Relaxed structures from a DFT study of a neutral S atom on C's site in clean diamond(001)-2×1

They can include metastable forms and reference structures, such as a clean host or a free molecule. Learned potentials proposed many of the starting structures, and made any amorphous part.

A slab (C223H16S, net moment 2 μB), relaxed in r2SCAN+rVV10 with the first 48 atoms held:
240
Lattice="10.0618 0 0 0 10.0618 0 0 0 25" pbc="T T F"
H 1.184 0 6
H 3.847 0 6
H 6.215 0 6
H 8.878 0 6
H 1.184 2.515 6
H 3.847 2.515 6
H 6.215 2.515 6
H 8.878 2.515 6
H 1.184 5.031 6
H 3.847 5.031 6
H 6.215 5.031 6
H 8.878 5.031 6
H 1.184 7.546 6
H 3.847 7.546 6
H 6.215 7.546 6
H 8.878 7.546 6
C 0.8 0 7.01
C 4.231 0 7.01
C 5.831 0 7.01
C 9.262 0 7.01
C 0.8 2.515 7.01
C 4.231 2.515 7.01
C 5.831 2.515 7.01
C 9.262 2.515 7.01
C 0.8 5.031 7.01
C 4.231 5.031 7.01
C 5.831 5.031 7.01
C 9.262 5.031 7.01
C 0.8 7.546 7.01
C 4.231 7.546 7.01
C 5.831 7.546 7.01
C 9.262 7.546 7.01
C 1.258 1.258 7.785
C 3.773 1.258 7.785
C 6.289 1.258 7.785
C 8.804 1.258 7.785
C 1.258 3.773 7.785
C 3.773 3.773 7.785
C 6.289 3.773 7.785
C 8.804 3.773 7.785
C 1.258 6.289 7.785
C 3.773 6.289 7.785
C 6.289 6.289 7.785
C 8.804 6.289 7.785
C 1.258 8.804 7.785
C 3.773 8.804 7.785
C 6.289 8.804 7.785
C 8.804 8.804 7.785
C 2.515 1.258 8.624
C 7.547 1.258 8.624
C 2.515 3.773 8.624
C 7.547 3.773 8.624
C 2.515 6.289 8.624
C 7.547 6.289 8.624
C 2.515 8.804 8.624
C 7.547 8.804 8.624
C 0 1.258 8.781
C 5.031 1.258 8.782
C 0 3.773 8.781
C 5.031 3.773 8.782
C 0 6.289 8.781
C 5.031 6.289 8.781
C 0 8.804 8.781
C 5.031 8.804 8.781
C 2.515 0 9.547
C 7.547 0 9.547
C 2.515 2.515 9.547
C 7.547 2.515 9.547
C 2.515 5.031 9.547
C 7.547 5.031 9.547
C 2.515 7.546 9.546
C 7.547 7.546 9.546
C 0 0 9.633
C 5.031 0 9.633
C 0 2.515 9.633
C 5.031 2.515 9.633
C 0 5.031 9.633
C 5.031 5.031 9.633
C 0 7.546 9.631
C 5.031 7.546 9.632
C 1.268 0 10.481
C 3.762 0 10.481
C 6.3 0 10.481
C 8.794 0 10.481
C 1.268 2.515 10.482
C 3.762 2.515 10.481
C 6.3 2.515 10.481
C 8.794 2.515 10.482
C 1.268 5.031 10.481
C 3.762 5.031 10.481
C 6.3 5.031 10.481
C 8.794 5.031 10.481
C 1.267 7.546 10.48
C 3.762 7.546 10.48
C 6.3 7.546 10.48
C 8.795 7.546 10.48
C 1.269 1.258 11.371
C 3.76 1.258 11.37
C 6.302 1.258 11.37
C 8.793 1.258 11.371
C 1.269 3.773 11.371
C 3.76 3.773 11.37
C 6.302 3.773 11.37
C 8.793 3.773 11.371
C 1.268 6.29 11.369
C 3.76 6.289 11.369
C 6.302 6.289 11.369
C 8.794 6.29 11.369
C 1.268 8.803 11.369
C 3.76 8.803 11.369
C 6.302 8.803 11.369
C 8.794 8.803 11.369
C 0 1.258 12.264
C 2.514 1.257 12.26
C 5.031 1.257 12.259
C 7.548 1.257 12.26
C 0 3.773 12.264
C 2.514 3.774 12.26
C 5.031 3.774 12.259
C 7.548 3.774 12.26
C 0 6.289 12.262
C 2.512 6.291 12.258
C 5.031 6.29 12.258
C 7.55 6.291 12.258
C 0 8.804 12.262
C 2.512 8.802 12.258
C 5.031 8.802 12.258
C 7.55 8.802 12.258
C 2.513 2.515 13.144
C 7.549 2.515 13.144
C 2.51 5.036 13.139
C 7.552 5.036 13.139
C 2.513 7.546 13.143
C 7.549 7.546 13.143
C 2.509 10.057 13.139
C 7.552 10.057 13.139
C 0 0.001 13.161
C 0 2.515 13.162
C 5.031 2.515 13.155
C 0 5.03 13.161
C 5.031 5.034 13.152
C 0 7.546 13.159
C 5.031 7.546 13.156
C 5.031 10.059 13.152
C 1.278 -0.001 14.045
C 8.784 -0.001 14.045
C 1.279 2.515 14.047
C 3.751 2.515 14.037
C 6.311 2.515 14.037
C 8.783 2.515 14.047
C 1.278 5.032 14.045
C 3.742 5.042 14.029
C 6.32 5.042 14.029
C 8.784 5.032 14.045
C 1.278 7.546 14.043
C 3.751 7.546 14.04
C 6.311 7.546 14.04
C 8.784 7.546 14.043
C 3.742 10.05 14.029
C 6.32 10.05 14.029
C 3.735 1.24 14.914
C 6.326 1.24 14.914
C 1.279 1.259 14.938
C 8.783 1.259 14.938
C 1.279 3.772 14.938
C 3.735 3.791 14.914
C 6.327 3.791 14.914
C 8.783 3.772 14.938
C 1.279 6.289 14.934
C 3.75 6.292 14.931
C 6.312 6.292 14.931
C 8.784 6.289 14.934
C 1.278 8.803 14.934
C 3.75 8.8 14.931
C 6.312 8.8 14.931
C 8.783 8.803 14.934
C 5.03 1.153 15.678
C 5.032 3.877 15.678
C 0 1.258 15.755
C 0 3.773 15.755
C 0 6.289 15.752
C 5.031 6.3 15.75
C 0 8.804 15.752
C 5.031 8.793 15.751
C 2.515 1.253 15.921
C 7.547 1.254 15.921
C 2.515 3.777 15.921
C 7.547 3.777 15.921
C 2.515 6.29 15.905
C 7.547 6.29 15.905
C 2.515 8.803 15.905
C 7.546 8.803 15.905
C 0 2.515 16.597
C 0 5.032 16.59
C 5.032 5.062 16.606
C 0 7.546 16.594
C 5.031 7.546 16.581
C 5.03 10.031 16.606
C 0 10.061 16.59
S 5.031 2.515 16.672
C 2.517 7.546 16.846
C 7.545 7.546 16.846
C 2.489 2.515 16.889
C 7.573 2.516 16.889
C 2.52 5.034 16.853
C 7.543 5.034 16.854
C 2.519 10.059 16.854
C 7.542 10.059 16.853
C 1.168 5.032 17.647
C 8.895 5.032 17.648
C 3.868 7.547 17.639
C 6.194 7.546 17.639
C 1.167 10.06 17.648
C 8.894 10.06 17.647
C 3.868 0.011 17.659
C 6.192 0.011 17.657
C 1.15 2.515 17.654
C 8.912 2.515 17.654
C 3.87 5.02 17.657
C 6.194 5.02 17.659
C 1.17 7.546 17.651
C 8.892 7.546 17.651
C 3.743 2.516 17.884
C 6.32 2.515 17.884
C 0.696 1.253 18.339
C 9.365 1.253 18.338
C 0.697 3.778 18.338
C 9.367 3.778 18.338
C 0.699 6.288 18.334
C 4.34 6.293 18.324
C 5.724 6.293 18.326
C 9.363 6.288 18.334
C 0.698 8.804 18.334
C 4.338 8.8 18.325
C 5.722 8.8 18.324
C 9.363 8.804 18.334
C 4.286 1.241 18.464
C 5.775 1.24 18.464
C 4.287 3.791 18.464
C 5.776 3.79 18.464

A slab (C223H16S), relaxed in r2SCAN+rVV10 with the first 48 atoms held:
240
Lattice="10.0618 0 0 0 10.0618 0 0 0 25" pbc="T T F"
H 1.184 0 6
H 3.847 0 6
H 6.215 0 6
H 8.878 0 6
H 1.184 2.515 6
H 3.847 2.515 6
H 6.215 2.515 6
H 8.878 2.515 6
H 1.184 5.031 6
H 3.847 5.031 6
H 6.215 5.031 6
H 8.878 5.031 6
H 1.184 7.546 6
H 3.847 7.546 6
H 6.215 7.546 6
H 8.878 7.546 6
C 0.8 0 7.01
C 4.231 0 7.01
C 5.831 0 7.01
C 9.262 0 7.01
C 0.8 2.515 7.01
C 4.231 2.515 7.01
C 5.831 2.515 7.01
C 9.262 2.515 7.01
C 0.8 5.031 7.01
C 4.231 5.031 7.01
C 5.831 5.031 7.01
C 9.262 5.031 7.01
C 0.8 7.546 7.01
C 4.231 7.546 7.01
C 5.831 7.546 7.01
C 9.262 7.546 7.01
C 1.258 1.258 7.785
C 3.773 1.258 7.785
C 6.289 1.258 7.785
C 8.804 1.258 7.785
C 1.258 3.773 7.785
C 3.773 3.773 7.785
C 6.289 3.773 7.785
C 8.804 3.773 7.785
C 1.258 6.289 7.785
C 3.773 6.289 7.785
C 6.289 6.289 7.785
C 8.804 6.289 7.785
C 1.258 8.804 7.785
C 3.773 8.804 7.785
C 6.289 8.804 7.785
C 8.804 8.804 7.785
C 2.515 1.258 8.624
C 7.547 1.258 8.624
C 2.515 3.773 8.624
C 7.547 3.773 8.624
C 2.515 6.289 8.624
C 7.547 6.289 8.623
C 2.515 8.804 8.624
C 7.547 8.804 8.623
C 0.001 1.258 8.781
C 5.03 1.258 8.782
C 0.001 3.773 8.781
C 5.03 3.773 8.782
C 0.001 6.289 8.781
C 5.03 6.289 8.781
C 0.001 8.804 8.781
C 5.03 8.804 8.781
C 2.515 0 9.548
C 7.547 0 9.547
C 2.515 2.515 9.548
C 7.547 2.515 9.547
C 2.515 5.031 9.548
C 7.547 5.031 9.547
C 2.514 7.546 9.547
C 7.547 7.546 9.546
C 0.001 0 9.633
C 5.03 0 9.633
C 0.001 2.515 9.633
C 5.03 2.515 9.633
C 0.001 5.031 9.633
C 5.03 5.031 9.633
C 0.001 7.546 9.631
C 5.03 7.546 9.632
C 1.268 0 10.483
C 3.761 0 10.482
C 6.3 -0.001 10.48
C 8.795 -0.001 10.481
C 1.268 2.515 10.483
C 3.761 2.515 10.482
C 6.3 2.515 10.48
C 8.795 2.515 10.481
C 1.268 5.031 10.483
C 3.761 5.031 10.482
C 6.3 5.032 10.48
C 8.795 5.032 10.481
C 1.267 7.546 10.481
C 3.76 7.546 10.48
C 6.3 7.546 10.478
C 8.797 7.546 10.478
C 1.269 1.258 11.373
C 3.759 1.257 11.371
C 6.302 1.257 11.368
C 8.795 1.257 11.37
C 1.269 3.773 11.373
C 3.759 3.774 11.371
C 6.302 3.774 11.368
C 8.795 3.774 11.37
C 1.268 6.29 11.371
C 3.758 6.29 11.37
C 6.302 6.291 11.368
C 8.795 6.291 11.368
C 1.268 8.803 11.371
C 3.758 8.803 11.37
C 6.302 8.802 11.368
C 8.795 8.802 11.368
C 0.001 1.258 12.266
C 2.513 1.257 12.264
C 5.03 1.256 12.257
C 7.55 1.255 12.255
C 0.001 3.773 12.266
C 2.513 3.774 12.264
C 5.03 3.775 12.257
C 7.55 3.776 12.255
C 0.001 6.289 12.265
C 2.51 6.291 12.261
C 5.028 6.291 12.257
C 7.552 6.294 12.253
C 0.001 8.804 12.265
C 2.51 8.802 12.261
C 5.028 8.801 12.257
C 7.552 8.799 12.253
C 2.513 2.515 13.15
C 7.551 2.515 13.136
C 2.508 5.036 13.143
C 5.031 5.036 13.149
C 7.555 5.042 13.13
C 2.51 7.546 13.148
C 7.546 7.546 13.143
C 2.508 10.057 13.143
C 5.031 10.056 13.149
C 7.555 10.051 13.13
C 0.001 0.001 13.164
C 0.002 2.515 13.166
C 5.031 2.515 13.152
C 0.001 5.029 13.164
C 5.027 7.546 13.158
C 10.06 7.546 13.162
C 3.751 2.515 14.041
C 6.317 2.515 14.023
C 8.782 2.515 14.044
C 3.739 5.042 14.032
C 6.326 5.05 14.014
C 8.782 5.033 14.042
C 1.274 7.546 14.049
C 3.747 7.546 14.046
C 6.305 7.546 14.041
C 8.779 7.546 14.045
C 6.326 10.043 14.014
C 3.739 10.051 14.032
C 8.782 10.059 14.042
C 1.279 0.002 14.054
C 1.281 2.515 14.059
C 1.279 5.029 14.054
C 3.742 1.238 14.918
C 6.338 1.225 14.886
C 8.78 1.257 14.934
C 3.742 3.793 14.918
C 6.338 3.806 14.886
C 8.78 3.774 14.934
C 1.273 6.288 14.941
C 3.744 6.29 14.937
C 6.306 6.292 14.93
C 8.777 6.288 14.935
C 1.273 8.805 14.941
C 3.744 8.802 14.937
C 6.306 8.801 14.93
C 8.777 8.804 14.936
C 1.281 1.264 14.956
C 1.28 3.767 14.956
C 5.066 1.148 15.644
C 5.066 3.883 15.644
C 10.052 1.258 15.759
C 10.052 3.773 15.759
C 5.023 6.296 15.758
C 10.054 6.288 15.756
C 5.023 8.796 15.758
C 10.054 8.805 15.756
C 7.539 1.25 15.905
C 7.539 3.781 15.905
C 2.507 6.288 15.914
C 7.534 6.289 15.906
C 2.507 8.805 15.914
C 7.534 8.804 15.906
C 2.522 1.261 15.96
C 2.522 3.77 15.96
C 10.048 0 16.596
S 4.977 2.515 16.591
C 10.032 2.515 16.597
C 5.023 5.045 16.605
C 10.048 5.031 16.596
C 5.019 7.546 16.589
C 10.05 7.546 16.594
C 5.023 10.048 16.605
C 7.532 7.546 16.847
C 2.505 0 16.867
C 7.527 0 16.851
C 7.542 2.515 16.867
C 2.505 5.03 16.867
C 7.527 5.031 16.851
C 2.504 7.546 16.853
C 2.461 2.515 16.987
C 8.874 2.515 17.646
C 8.87 5.034 17.649
C 3.851 7.546 17.648
C 6.182 7.546 17.647
C 8.877 7.546 17.648
C 8.87 10.059 17.649
C 1.147 0.002 17.663
C 3.848 0.028 17.666
C 6.173 0.02 17.664
C 1.096 2.515 17.659
C 1.147 5.029 17.663
C 3.848 5.003 17.666
C 6.173 5.011 17.664
C 1.153 7.546 17.655
C 6.265 2.515 17.806
C 0.654 1.256 18.347
C 9.327 1.252 18.338
C 3.556 2.515 18.256
C 0.654 3.774 18.347
C 9.327 3.778 18.337
C 0.678 6.289 18.34
C 4.323 6.283 18.332
C 5.705 6.286 18.327
C 9.342 6.29 18.335
C 0.678 8.804 18.34
C 4.323 8.81 18.331
C 5.705 8.807 18.327
C 9.342 8.802 18.335
C 4.268 1.283 18.454
C 5.742 1.259 18.453
C 4.268 3.748 18.454
C 5.742 3.772 18.453

A slab (C223H16S), relaxed in r2SCAN+rVV10 with the first 48 atoms held:
240
Lattice="10.0618 0 0 0 10.0618 0 0 0 25" pbc="T T F"
H 1.184 0 6
H 3.847 0 6
H 6.215 0 6
H 8.878 0 6
H 1.184 2.515 6
H 3.847 2.515 6
H 6.215 2.515 6
H 8.878 2.515 6
H 1.184 5.031 6
H 3.847 5.031 6
H 6.215 5.031 6
H 8.878 5.031 6
H 1.184 7.546 6
H 3.847 7.546 6
H 6.215 7.546 6
H 8.878 7.546 6
C 0.8 0 7.01
C 4.231 0 7.01
C 5.831 0 7.01
C 9.262 0 7.01
C 0.8 2.515 7.01
C 4.231 2.515 7.01
C 5.831 2.515 7.01
C 9.262 2.515 7.01
C 0.8 5.031 7.01
C 4.231 5.031 7.01
C 5.831 5.031 7.01
C 9.262 5.031 7.01
C 0.8 7.546 7.01
C 4.231 7.546 7.01
C 5.831 7.546 7.01
C 9.262 7.546 7.01
C 1.258 1.258 7.785
C 3.773 1.258 7.785
C 6.289 1.258 7.785
C 8.804 1.258 7.785
C 1.258 3.773 7.785
C 3.773 3.773 7.785
C 6.289 3.773 7.785
C 8.804 3.773 7.785
C 1.258 6.289 7.785
C 3.773 6.289 7.785
C 6.289 6.289 7.785
C 8.804 6.289 7.785
C 1.258 8.804 7.785
C 3.773 8.804 7.785
C 6.289 8.804 7.785
C 8.804 8.804 7.785
C 2.515 1.257 8.624
C 7.546 1.257 8.623
C 2.515 3.773 8.624
C 7.546 3.773 8.623
C 2.515 6.289 8.624
C 7.546 6.289 8.623
C 2.515 8.804 8.624
C 7.546 8.804 8.623
C 0 1.257 8.781
C 5.031 1.257 8.781
C 0 3.773 8.781
C 5.031 3.773 8.781
C 0 6.289 8.781
C 5.031 6.289 8.781
C 0 8.804 8.781
C 5.031 8.804 8.781
C 2.515 -0.001 9.547
C 2.515 2.515 9.547
C 7.546 2.515 9.546
C 2.515 5.031 9.547
C 7.546 5.031 9.546
C 2.515 7.547 9.547
C 7.546 7.548 9.546
C 7.546 10.061 9.546
C 0 -0.001 9.633
C 5.031 -0.001 9.633
C 0 2.515 9.633
C 5.031 2.515 9.633
C 0 5.031 9.633
C 5.031 5.031 9.633
C 0 7.547 9.633
C 5.031 7.547 9.633
C 1.269 2.515 10.481
C 3.762 2.515 10.481
C 6.3 2.515 10.48
C 8.793 2.515 10.48
C 1.269 5.032 10.481
C 3.762 5.032 10.481
C 6.3 5.032 10.48
C 8.793 5.032 10.48
C 1.269 7.547 10.482
C 3.762 7.547 10.482
C 6.3 7.548 10.481
C 8.793 7.548 10.481
C 1.269 10.061 10.482
C 3.762 10.061 10.482
C 6.3 10.06 10.481
C 8.793 10.06 10.481
C 1.269 1.256 11.37
C 3.762 1.256 11.37
C 6.303 1.255 11.368
C 8.79 1.255 11.368
C 1.269 3.773 11.369
C 3.762 3.773 11.369
C 6.303 3.773 11.369
C 8.79 3.773 11.369
C 1.269 6.29 11.37
C 3.762 6.29 11.37
C 6.303 6.291 11.368
C 8.79 6.291 11.368
C 1.27 8.804 11.373
C 3.761 8.804 11.373
C 6.301 8.804 11.372
C 8.792 8.804 11.372
C 2.515 1.254 12.261
C 5.034 1.252 12.257
C 7.546 1.256 12.261
C 10.058 1.252 12.257
C 2.515 3.773 12.258
C 5.034 3.773 12.256
C 7.546 3.773 12.262
C 10.059 3.773 12.256
C 2.515 6.292 12.261
C 5.034 6.294 12.257
C 7.546 6.291 12.261
C 10.058 6.294 12.257
C 0.001 8.804 12.263
C 2.515 8.804 12.266
C 5.03 8.804 12.263
C 7.546 8.804 12.263
C 7.546 0 13.146
C 2.515 2.514 13.139
C 5.043 2.507 13.147
C 7.546 2.514 13.144
C 10.05 2.507 13.146
C 2.515 5.032 13.139
C 5.043 5.039 13.147
C 7.546 5.033 13.144
C 10.05 5.039 13.146
C 7.546 7.547 13.146
C 2.515 0 13.151
C 5.032 -0.001 13.16
C 10.061 -0.001 13.16
C 2.515 7.546 13.151
C 5.032 7.547 13.16
C 10.061 7.547 13.16
C 6.309 -0.001 14.043
C 8.784 -0.001 14.043
C 1.265 2.497 14.024
C 3.766 2.497 14.024
C 6.313 2.512 14.044
C 8.78 2.512 14.044
C 1.265 5.049 14.024
C 3.766 5.049 14.024
C 6.313 5.034 14.044
C 8.78 5.034 14.043
C 1.278 7.549 14.049
C 3.753 7.549 14.049
C 6.309 7.547 14.043
C 8.784 7.547 14.043
C 1.278 10.059 14.049
C 3.753 10.059 14.049
C 1.271 1.252 14.945
C 3.76 1.252 14.945
C 6.311 1.257 14.935
C 8.782 1.257 14.935
C 1.168 3.773 14.851
C 3.863 3.773 14.851
C 6.325 3.773 14.936
C 8.768 3.773 14.936
C 1.271 6.294 14.945
C 3.76 6.294 14.945
C 6.311 6.29 14.935
C 8.782 6.29 14.935
C 1.277 8.804 14.943
C 3.754 8.804 14.943
C 6.309 8.804 14.931
C 8.784 8.804 14.931
C 5.036 1.255 15.762
C 10.057 1.255 15.762
C 5.063 3.773 15.764
C 10.03 3.773 15.764
C 5.036 6.292 15.762
C 10.057 6.292 15.762
C 5.034 8.804 15.755
C 10.059 8.804 15.755
C 2.516 1.221 15.929
C 7.546 1.257 15.903
C 7.546 3.773 15.906
C 2.515 6.325 15.929
C 7.546 6.289 15.902
C 2.515 8.804 15.922
C 7.546 8.804 15.895
S 2.515 3.773 16.012
C 5.036 2.505 16.614
C 10.057 2.505 16.614
C 5.036 5.042 16.614
C 10.057 5.042 16.613
C 5.037 7.549 16.598
C 10.056 7.549 16.598
C 5.037 10.059 16.598
C 10.056 10.059 16.598
C 7.546 2.515 16.846
C 7.546 5.031 16.846
C 7.546 7.551 16.836
C 7.546 10.058 16.836
C 2.515 7.565 16.877
C 2.515 10.043 16.877
C 2.516 2.374 17.011
C 2.516 5.172 17.011
C 6.21 7.55 17.638
C 8.883 7.55 17.638
C 6.21 10.059 17.638
C 8.883 10.059 17.638
C 1.127 2.488 17.717
C 3.904 2.489 17.717
C 6.206 2.514 17.656
C 8.887 2.513 17.656
C 6.206 5.032 17.656
C 8.887 5.033 17.656
C 1.127 5.058 17.717
C 3.904 5.058 17.717
C 1.145 7.55 17.667
C 3.886 7.55 17.667
C 1.145 10.058 17.667
C 3.886 10.058 17.667
C 5.763 1.246 18.345
C 9.329 1.246 18.346
C 5.763 6.3 18.345
C 9.329 6.3 18.345
C 0.67 8.804 18.343
C 4.361 8.804 18.343
C 5.749 8.804 18.329
C 9.344 8.804 18.33
C 0.661 1.236 18.394
C 4.37 1.236 18.393
C 0.688 3.773 18.403
C 4.342 3.773 18.404
C 5.746 3.773 18.357
C 9.347 3.773 18.356
C 0.661 6.311 18.393
C 4.37 6.31 18.393

A slab (C223H16S), relaxed in r2SCAN+rVV10 with the first 48 atoms held:
240
Lattice="10.0618 0 0 0 10.0618 0 0 0 25" pbc="T T F"
H 1.184 0 6
H 3.847 0 6
H 6.215 0 6
H 8.878 0 6
H 1.184 2.515 6
H 3.847 2.515 6
H 6.215 2.515 6
H 8.878 2.515 6
H 1.184 5.031 6
H 3.847 5.031 6
H 6.215 5.031 6
H 8.878 5.031 6
H 1.184 7.546 6
H 3.847 7.546 6
H 6.215 7.546 6
H 8.878 7.546 6
C 0.8 0 7.01
C 4.231 0 7.01
C 5.831 0 7.01
C 9.262 0 7.01
C 0.8 2.515 7.01
C 4.231 2.515 7.01
C 5.831 2.515 7.01
C 9.262 2.515 7.01
C 0.8 5.031 7.01
C 4.231 5.031 7.01
C 5.831 5.031 7.01
C 9.262 5.031 7.01
C 0.8 7.546 7.01
C 4.231 7.546 7.01
C 5.831 7.546 7.01
C 9.262 7.546 7.01
C 1.258 1.258 7.785
C 3.773 1.258 7.785
C 6.289 1.258 7.785
C 8.804 1.258 7.785
C 1.258 3.773 7.785
C 3.773 3.773 7.785
C 6.289 3.773 7.785
C 8.804 3.773 7.785
C 1.258 6.289 7.785
C 3.773 6.289 7.785
C 6.289 6.289 7.785
C 8.804 6.289 7.785
C 1.258 8.804 7.785
C 3.773 8.804 7.785
C 6.289 8.804 7.785
C 8.804 8.804 7.785
C 2.515 1.257 8.624
C 7.546 1.257 8.624
C 2.515 3.773 8.624
C 7.546 3.773 8.624
C 2.515 6.289 8.624
C 7.546 6.289 8.624
C 2.516 8.804 8.624
C 7.546 8.804 8.624
C 0 1.257 8.781
C 5.031 1.257 8.782
C 0 3.773 8.781
C 5.031 3.773 8.782
C 0 6.289 8.781
C 5.031 6.289 8.782
C 0 8.804 8.78
C 5.031 8.804 8.782
C 2.515 -0.001 9.547
C 7.547 -0.001 9.547
C 2.515 2.515 9.547
C 7.547 2.515 9.547
C 2.515 5.031 9.547
C 7.547 5.031 9.547
C 2.515 7.547 9.547
C 7.547 7.547 9.547
C 5.031 0 9.633
C 0 2.515 9.632
C 5.031 2.515 9.633
C 0 5.031 9.632
C 5.031 5.031 9.633
C 0 7.548 9.632
C 5.031 7.547 9.633
C 0 10.061 9.632
C 1.268 2.515 10.48
C 3.762 2.515 10.481
C 6.3 2.515 10.481
C 8.794 2.515 10.48
C 1.268 5.032 10.48
C 3.762 5.032 10.481
C 6.3 5.032 10.481
C 8.794 5.032 10.48
C 1.268 7.548 10.48
C 3.762 7.547 10.482
C 6.299 7.547 10.482
C 8.794 7.548 10.48
C 1.268 10.06 10.48
C 3.762 10.061 10.482
C 6.299 10.061 10.482
C 8.794 10.06 10.48
C 1.268 1.255 11.368
C 3.76 1.256 11.37
C 6.302 1.256 11.37
C 8.794 1.255 11.368
C 1.268 3.773 11.369
C 3.759 3.773 11.37
C 6.302 3.773 11.37
C 8.794 3.773 11.369
C 1.268 6.292 11.368
C 3.76 6.29 11.37
C 6.302 6.29 11.37
C 8.794 6.292 11.368
C 1.27 8.804 11.372
C 3.761 8.804 11.373
C 6.301 8.804 11.373
C 8.792 8.804 11.372
C 0 1.255 12.26
C 2.511 1.252 12.257
C 5.031 1.254 12.261
C 7.551 1.252 12.257
C 0 3.773 12.261
C 2.512 3.773 12.258
C 5.031 3.773 12.259
C 7.549 3.773 12.258
C 0 6.291 12.26
C 2.511 6.294 12.257
C 5.031 6.292 12.261
C 7.551 6.294 12.257
C 0 8.804 12.262
C 2.515 8.804 12.263
C 5.031 8.804 12.264
C 7.547 8.804 12.263
C 2.504 2.506 13.134
C 7.558 2.506 13.134
C 2.504 5.04 13.134
C 7.558 5.04 13.134
C 2.514 7.548 13.147
C 7.548 7.548 13.147
C 2.514 10.06 13.147
C 7.548 10.06 13.147
C 5.031 -0.001 13.162
C 0 2.513 13.157
C 5.031 2.514 13.153
C 0 5.033 13.157
C 5.031 5.032 13.153
C 0 7.548 13.159
C 5.031 7.547 13.162
C 0 10.061 13.159
C 1.273 2.511 14.043
C 3.737 2.495 14.026
C 6.325 2.495 14.026
C 8.788 2.511 14.043
C 1.273 5.035 14.043
C 8.789 5.035 14.043
C 3.737 5.052 14.026
C 6.325 5.052 14.026
C 1.277 7.548 14.045
C 8.785 7.548 14.045
C 3.751 7.55 14.046
C 6.311 7.55 14.046
C 1.277 10.06 14.045
C 3.751 10.058 14.046
C 6.311 10.058 14.046
C 8.785 10.06 14.045
C 3.747 1.248 14.943
C 6.315 1.248 14.943
C 1.277 1.255 14.936
C 8.785 1.255 14.936
C 1.264 3.773 14.933
C 3.645 3.773 14.868
C 6.417 3.773 14.868
C 8.798 3.773 14.932
C 1.277 6.292 14.936
C 3.747 6.298 14.944
C 6.315 6.298 14.943
C 8.785 6.292 14.936
C 1.279 8.804 14.937
C 3.752 8.804 14.941
C 6.31 8.804 14.941
C 8.783 8.804 14.937
C 5.031 1.206 15.764
C 0 1.256 15.755
C 0 3.773 15.755
S 5.031 3.773 15.838
C 0 6.292 15.755
C 5.031 6.34 15.764
C 0 8.804 15.755
C 5.031 8.804 15.764
C 2.511 1.251 15.913
C 7.55 1.251 15.912
C 2.483 3.773 15.92
C 7.579 3.773 15.919
C 2.511 6.295 15.913
C 7.55 6.295 15.912
C 2.515 8.804 15.91
C 7.547 8.804 15.91
C 0 2.512 16.598
C 0 5.034 16.592
C 0 7.548 16.599
C 5.031 7.572 16.611
C 5.031 10.037 16.611
C 0 10.06 16.593
C 5.031 2.327 16.74
C 5.031 5.22 16.74
C 2.515 2.502 16.862
C 7.547 2.502 16.861
C 2.514 5.044 16.861
C 7.548 5.044 16.859
C 2.521 7.551 16.857
C 7.541 7.551 16.856
C 2.52 10.058 16.856
C 7.542 10.058 16.855
C 1.163 5.035 17.649
C 8.898 5.035 17.648
C 1.168 10.061 17.648
C 8.894 10.06 17.647
C 3.871 0.001 17.661
C 6.191 0.001 17.659
C 1.166 2.512 17.656
C 3.85 2.474 17.712
C 6.212 2.474 17.712
C 8.896 2.512 17.656
C 3.85 5.072 17.713
C 6.213 5.072 17.711
C 1.171 7.548 17.656
C 3.872 7.545 17.66
C 6.191 7.546 17.66
C 8.891 7.548 17.655
C 0.698 1.253 18.339
C 9.363 1.253 18.338
C 0.697 3.775 18.336
C 4.336 3.773 18.335
C 5.727 3.773 18.335
C 9.364 3.775 18.335
C 0.698 6.29 18.339
C 9.363 6.29 18.338
C 0.698 8.806 18.337
C 4.339 8.804 18.332
C 5.724 8.804 18.332
C 9.363 8.806 18.337
C 4.293 1.221 18.457
C 5.77 1.22 18.456
C 4.293 6.326 18.457
C 5.77 6.326 18.455
